Simulation summary

compound & space group & method & result \\
\hline
In2 O6 Sn1 Zn1 & R3, No. 146 & r²SCAN+rVV10 & bulk modulus K 172 GPa \\
BaAlGeF & P4/nmm & r²SCAN, from the optical spectrum & Drude plasma energy ħω_p 1.50 eV \\